{"compound": "Si0.5Ge0.5(100)-(2×1), with one Cl on each dimer atom", "system": "etch step H(g) → H (on its neighbour Si), with the surface's Si-Si parted (the first reaction of H• near the Si-Si back bond of (*GeCl)(*Si)2SiCl), near the site: one Si atom starts bonded to Si at 2.36, Si at 2.36, Si at 2.39, Ge at 2.41 Å, 1.22 nm² cell", "method": "transition-state theory on HSE06-D3(BJ)//r²SCAN+rVV10 with a ωB97M-V cluster correction", "remark": "r2SCAN+rVV10 missed its lab check on barriers; another bond may react more easily; one random arrangement of the alloy; semilocal DFT tends to lower or remove radicals' barriers; the saddle may be that of another motion", "log10 of the reaction rate per free site (s⁻¹) from the gas at 1 Torr and 25 °C": 4.0, "log10 of the reaction rate per free site (s⁻¹) from the gas at 1 Torr and 250 °C": 4.6, "log10 of the reaction rate per free site (s⁻¹) from the gas at 1 Torr and 600 °C": 4.9}
{"compound": "SiH3N(CH3)2* → N(CH3)2* + SiH3* step on a mixed Ru/Si-terminated CsCl-type RuSi(110) slab carrying 14.4 extra Si atoms per nm²", "system": "0.97 nm² surface supercell", "method": "rev-vdW-DF2", "remark": "this method missed its lab check on clean surfaces' barriers; it binds differently on the clean surface", "change in transition-state energy from the clean surface, with both energies relative to the gas [eV]": 0.82}
{"compound": "Cl-terminated Si(100)-(2×1) (one Cl per dimer atom)", "system": "etch step Cl2(g) → Cl (on the site's neighbour Si) + Cl (on the site's own Si), with the surface's Si-Si parted (the first reaction of Cl2 near the Si-Si back bond of (*O)(*Si)(*SiCl)SiCl; O inserted in one of its back bonds), 1.18 nm² supercell", "method": "HSE06-D3(BJ)//r²SCAN+rVV10", "remark": "r2SCAN+rVV10 missed its lab check on barriers; another bond may react more easily", "reaction barrier measured from the adsorbed initial state [eV]": 0.77, "barrier height relative to the separated reactants [eV]": 0.56, "backward activation energy Ea,b [eV]": 2.84, "Ea,overall (largest value of later-state energy minus earlier-state energy) [eV]": 0.77}
{"compound": "OH⁻ attack on a GeH2F-SiH3 cluster representing SiGe with Ge–Si bond rupture in aqueous medium", "system": "plus 3 explicit H2O, etchant conc. 1 M, proceeding associatively", "method": "r²SCAN-D4/SMD//B3LYP-D4", "remark": "this method missed its lab check", "complexation free energy at 25 °C (reactant complex minus separated reactants) [kJ/mol]": 28.3, "relative free energy ΔG of the adduct IM1 at 25 °C (separated reactants taken as zero) [kJ/mol]": -8.6, "relative Gibbs energy ΔG of INT2 (bond cleaved, incoming group bound to the central atom, 25 °C, separated reactants as zero) [kJ/mol]": 73.8, "Gibbs free energy of intermediate 3 (bond cleaved, new group on the central atom) relative to the separated reactants at 25 °C [kJ/mol]": 77.9, "Gibbs free energy change at 25 °C from the separated reactants to transition state 4 (H-transfer step) [kJ/mol]": 74.1, "Gibbs free energy of the product complex relative to the separated reactants at 25 °C [kJ/mol]": -24.1}
{"compound": "H3PO4 attack on a TaO(OH)2-OTaO(OH)2 cluster representing Ta2O5 with Ta–O bond rupture in aqueous medium", "system": "microsolvated by 6 additional H2O, etchant at 1 M, associative route (new group binds the metal first), not the lowest identified", "method": "r²SCAN-D4/SMD//B3LYP-D4", "remark": "this method missed its lab check; the metal has fewer neighbors than in many solids, so may react far more easily than its film; the metal may hold too few waters; ωB97M-V's barriers on metals are below measured ones; forms with a further bridge, which can be much lower, were left out", "maximum Gibbs energy rise from the reactants or any minimum to a later transition state at 25 °C [kJ/mol]": 66.2}
{"compound": "Ge(100)-(2×1), with one H on each dimer atom", "system": "etch step (*Ge)2(*GeH)GeF + H2O(g) → (*Ge)2GeF(OH) + *GeH2 (H2O breaking the Ge-Ge dimer bond), 1.28 nm² cell", "method": "RPBE//r²SCAN+rVV10", "remark": "not checked against measurements", "adsorption energy of the pre-reaction complex (negative if exothermic) [eV]": -0.04}
{"compound": "elementary step Ni(CH2CHCH2)2* + * → Ni(CH2CHCH2)(CH2CHCH)* + H* on Ni2Al3(10-11) with Al termination", "method": "rev-vdW-DF2", "remark": "this method missed its lab check", "energy barrier for the surface reaction from the adsorbed initial state [eV]": 0.81, "transition-state energy referenced to the vapour-phase reactant [eV]": -2.53}
{"compound": "vacancy-compensated, anion-doped Pca2₁ ZrO2 with C on 1.56% of anion sites and 1.56% of O sites empty", "system": "Zr32CO62 periodic cell, no epitaxial constraint, relaxed lattice", "method": "HSE06", "remark": "not checked against measurements", "a-axis length [angstrom]": 5.246, "lattice constant b [angstrom]": 5.077, "lattice constant c [angstrom]": 5.102}
{"compound": "monoclinic gallium(III) oxide", "system": "pair made of Mg substituting for Ga and S substituting for O, charge +3, on the O site with 3 Ga at 1.84 to 1.94 Å and the Ga site with 6 O at 1.94 to 2.07 Å, atom: Mg with 5 O at 1.93 to 2.20 Å and 1 S at 2.50 Å, part of the defect", "method": "PBEsol ΔSCF on r²SCAN geometries", "remark": "such values missed their lab check, which had only other elements; the frozen core may make Mg's shifts 10 to 20% too large", "Mg 2p BE shift referenced to the magnesium-on-gallium defect with charge -1 [eV]": 2.02}
{"compound": "Si3Ge:As (P-4m2, [As] = 1.9×10²⁰ cm⁻³, 0.521% of Si sites)", "system": "ordered alloy, periodic neutral dopants, site beside 2 Si and 2 Ge, undoped r2SCAN lattice, site symmetry mm2, no SOC", "method": "TASK on r²SCAN geometries", "remark": "the same calculation in HSE06 missed its lab check; another form is close in energy, and other methods may prefer it", "optical mass for the same number of electrons added to the frozen bands of the undoped host [m_e]": 0.446, "unscreened plasmon energy of the undoped host at matched electron density in the rigid-band approximation (RBA) [eV]": 0.763}
{"compound": "monoclinic hafnia", "system": "pair made of In substituting for Hf and N substituting for O, charge +3, spin 1/2, on the O site with 3 Hf at a mean 2.08 Å, about C1 symmetry, nucleus: Hf with 7 O at 2.02 to 2.24 Å and 1 N at 2.58 Å, 2.58 Å from the atom with the most spin", "method": "PBEsol on HSE06 geometries", "remark": "the isotropic part lacks core polarization", "isotropic hyperfine coupling constant of ¹⁷⁷Hf [MHz]": 19.8, "dipolar ¹⁷⁷Hf hyperfine coupling constant T (A∥ = a_iso + 2T) [MHz]": 1.22}
{"compound": "Ga at the Σ3 (110) twist grain boundary in bcc Mo", "system": "one solute atom per 0.84 nm²", "method": "PBEsol", "remark": "only its sign in r2SCAN was checked against measurements", "change in Griffith work of interfacial separation per solute atom (Rice-Wang, negative if embrittling), solute at the energetically preferred site on either fracture surface [eV]": -1.11}
{"compound": "gas-phase protolysis ScCp2Cl + CH3OH → Sc(CH3O)CpCl + CpH", "method": "ωB97X-D3(BJ)", "first reactant's reacting Sc–C bond length [angstrom]": 2.44, "Mayer's bond order for the reacting scandium-carbon bond in the first-listed reactant": 1.82, "Sc Hirshfeld charge (first reactant) [e]": 0.44, "reacting H-O bond distance in reactant 2 [angstrom]": 0.96, "second-reactant Mayer bond order for the H–O bond that undergoes reaction": 0.98}
{"compound": "bimolecular gas-phase exchange TiH3Cl + AlH3 → TiH4 + AlH2Cl", "method": "collision-limit rate theory on CCSD(T)//ωB97X-D3(BJ)", "remark": "not checked against measurements; no saddle was found, and the real rate may be far lower; the pair may be trapped as a complex", "common logarithm of an upper bound on the second-order rate coefficient in cm³ molecule⁻¹ s⁻¹ at 100 °C in the infinite-pressure limit": -17.7, "common logarithm of an upper bound on the second-order rate coefficient in cm³ molecule⁻¹ s⁻¹ at 200 °C in the infinite-pressure limit": -15.9, "common logarithm of an upper bound on the second-order rate coefficient in cm³ molecule⁻¹ s⁻¹ at 300 °C in the infinite-pressure limit": -14.7, "common logarithm of an upper bound on the second-order rate coefficient in cm³ molecule⁻¹ s⁻¹ at 400 °C in the infinite-pressure limit": -13.9}
{"compound": "sublimation 1/2 Al2(NHtBu)2(NMe2)4(s) → AlC8H22N3(g)", "system": "molecular crystal in the P21/c structure, primitive cell of 2 formula units", "method": "r²SCAN-D4//rev-vdW-DF2", "remark": "the same calculation in rev-vdW-DF2 missed its lab check on differences between like compounds", "sublimation enthalpy ΔH_sub at 298 K [kJ/mol]": 183.5}
{"compound": "(101) face of alpha-cristobalite SiO2 carrying 4.9 hydroxyls per square nanometre as single silanols", "system": "Si atom (in ClH3NSi; bonded to H, N and Cl, and to O of the surface) of the adsorbed product of the step O-SiHCl2* + NH3 → O-SiHCl(NH2)* + HCl (earlier: SiHCl3 binds at O-H and loses Cl as HCl), θ = 0.61 nm⁻²", "method": "HSE06 ΔSCF on r²SCAN+rVV10 geometries", "remark": "its lab check passed, but had no case like this; the product may have lower forms", "Si 2p3/2 BE (vs. E_vac of the adsorbate-free surface, one-point calibration to experiment) [eV]": 108.50, "Si 2p3/2 binding energy shift relative to the substrate peak [eV]": -0.19}
{"compound": "zinc blende Zn0.67Mg0.33O with Na on 8.33% of the cation sites and compensating vacancies on 4.17% of the O sites", "system": "stress-free, one quasi-random Zn28Mg16Na4O46 cell", "method": "LDA", "remark": "not checked against measurements", "energy difference from the wurtzite phase, E − E_wurtzite [meV per formula unit]": 37.4}
{"compound": "α-aluminum oxide", "space_group": "R-3c, #167", "system": "pair made of C substituting for Al and an Al monovacancy, charge +3, C3 symmetry, local vibrational mode: the highest of 2, 2-fold degenerate", "method": "RPBE at r²SCAN's lattice", "remark": "its lab check passed, but had no case like this; the ground state's spin is unsure", "wave number within the harmonic approximation [cm^-1]": 1455}
{"compound": "amorphous In-Ga-Zn oxide (In:Ga:Zn = 1:4:1)", "system": "Ga atom (neighbours O at 1.80, 1.83, 1.88 and 1.96 Å; nearest metal Ga at 3.09 Å; 3.34 Å from the defect) at an O vacancy (charge +2; the missing O was bonded to 3 Ga; nearest metals Ga at 2.4 Å, Ga at 2.8 Å, Ga at 2.9 Å, Ga at 3.2 Å and Ga at 3.3 Å)", "method": "LAK ΔSCF on r²SCAN geometries", "remark": "not checked against measurements; a learned potential made the glass; includes a lasting rearrangement of the glass; without the cell's charged background, about 0.2 eV higher per unit of positive charge", "Ga 2p XPS binding energy shift vs. the mean over Ga atoms in the defect-free film [eV]": 0.23}
{"compound": "the gas-phase protolysis TaBr5 + (CH3)2NNH2 → Ta(CH3N(CH3)NH)Br4 + HBr", "method": "PBE0-D3(BJ)//ωB97X-D3(BJ)", "remark": "the same calculation in ωB97M-V missed its lab check on activation energies", "enthalpy of activation at 298 K (singlet pathway, from separated reactants) [kJ/mol]": -12.5}
{"compound": "amorphous Ga-Zn oxide (Ga:Zn = 5:1)", "system": "O atom (neighbours Ga at 1.89 Å (which has 4 O), Ga at 1.92 Å (5 O), Ga at 1.94 Å (5 O)), defect-free, quenched sample 7, 1 eV broadening, energy scale calibrated to ZnO's measured peak", "method": "r²SCAN with a full core hole", "remark": "such values missed their lab check; a learned potential made the glass", "O K-edge onset energy (σ = 0.25 Mb) [eV]": 532.76, "center of gravity of the O K-edge absorption from 528 to 548 eV [eV]": 538.80, "O K-edge XAS peak position (1st of 3 peaks) [eV]": 534.1, "energy of the 2nd of 3 maxima in the oxygen K-edge X-ray absorption spectrum [eV]": 539.2, "hν at O K-edge XAS peak 3 of 3 [eV]": 545.2}
{"compound": "the reaction Hf(NH2)Cp2Cl2* → HfCp2(NH)Cl2* + H* on Hf/N-terminated HfN(100)", "method": "harmonic transition-state theory on r²SCAN+rVV10//rev-vdW-DF2", "remark": "the same calculation in rev-vdW-DF2 missed its lab check on barriers", "log10 of the reverse rate constant in s⁻¹ at 300 °C, per site at unit coverages": 4.9}
{"compound": "the gas-phase abstraction Mo((CH3)3CN)2(N(CH3)2)2 + OH → Mo(CH3C(CH2)(CH3)N)((CH3)3CN)(N(CH3)2)2 + H2O", "method": "PBE0-D3(BJ)//ωB97X-D3(BJ)", "remark": "the same calculation in ωB97M-V missed its lab check on transition metals' reaction enthalpies; a species has a lower, rearranged form", "H(products) − H(reactants) at 298 K [kJ/mol]": -63.5}
{"compound": "amorphous In-Ga-O with In:Ga = 3:1", "system": "O atom (of a hydroxyl; neighbours In at 2.08 Å (which has 5 O), In at 2.24 Å (6 O); H at 0.990 Å; 0.99 Å from the defect) at interstitial H (charge -1; as a hydroxyl; nearest metals In at 2.6 Å, In at 2.6 Å, In at 3.0 Å, In at 3.0 Å and Ga at 3.2 Å)", "method": "HSE06 on r²SCAN geometries", "remark": "such values missed their lab check; a learned potential made the glass; it may ionize in a larger cell; metals trap two of the electrons, and in HSE06 such forms are almost never as stable as charge +1; includes a lasting rearrangement of the glass", "electric quadrupole coupling constant C_Q of the O-17 nucleus [MHz]": 6.67, "asymmetry parameter η of the electric field gradient tensor": 0.43}